formula & symmetry & case & functional & remark & result \\
\hline
Li7Sn2 & Cmmm & +0.5% uniaxial strain along [010] & PBEsol & - & density of states within about 0.4 eV of the Fermi level 0.168 states/eV per atom; energy relative to the unstrained cell 0.017 meV/atom; uniaxial stress, positive in tension 0.303 GPa \\
orthorhombic Ge₂ZrSiO₆ & Pmm2 & - & PBEsol & - & density 4.934 g/cm³; mean distance to the nearest neighbour 1.862 Å; lattice constant a 3.807 Å; lattice constant b 7.170 Å; lattice constant c 4.446 Å; mean distance from the Si site to its first shell of neighbours 1.608 Å \\
trigonal Ge₃Si & P3m1 & ε_[0001] = -1.5%, uniaxial & GFN1-xTB (tight binding) & - & lowest optical phonon at the zone centre (negative if imaginary) 52.23 cm⁻¹ \\
tetragonal carbon dioxide & P4₂/mnm & at p = 4 GPa & PBE0@PBE & - & calculated band gap 3.08 eV \\
rhombohedral InAlO₃ & R32 & (0001) biaxial strain, ε∥ = +1%, ε⊥ = 0 & r²SCAN & - & mean electron effective mass 0.28 electron masses \\
Fe2Ge3Si & Fmm2 & - & PET-OMat-S (machine-learned potential) & - & shear modulus (Hill average) 76.95 GPa; Young's modulus (Hill average) 192.3 GPa \\
trigonal SnZn₂SeTe₂ & P3̄m1 & - & PET-OMat-S (machine-learned potential) & - & lowest optical phonon at the zone centre (negative if imaginary) -66.39 cm⁻¹ \\
tetragonal RhNi₂Cu₂ & I4/mmm & - & PET-OMat-S (machine-learned potential) & without LO-TO splitting & highest zone-center phonon frequency 269 cm⁻¹ \\
trigonal CdMgSSe & P3m1 & - & PBEsol & - & calculated smallest direct gap 1.619 eV \\
Bi₂Se₂Te & - & atomically thin sheet & LDA & - & mean distance to the nearest neighbour 2.902 Å; height between the outermost atoms 7.204 Å; lattice constant a 4.154 Å; mean distance from the Bi site to its 3 nearest neighbours 2.832 Å \\
Zr₄SSe₇ & - & atomically thin sheet, biaxial in-plane strain ε = +1.5% & PBE & - & mean distance to the nearest neighbour 2.678 Å; height between the outermost atoms 3.167 Å; shortest distance from S to its first shell of neighbours 2.578 Å; longest distance from S to its first shell of neighbours 2.581 Å \\
tetragonal Ba₃Zr₂HfO₉ & P4/mmm & - & SevenNet-0 (machine-learned potential) & - & elastic constant C44 83.71 GPa; Poisson's ratio (Hill average) 0.256; longitudinal speed of sound in a polycrystal 6.435 km/s; transverse speed of sound in a polycrystal 3.687 km/s; elastic Debye temperature 492.2 K \\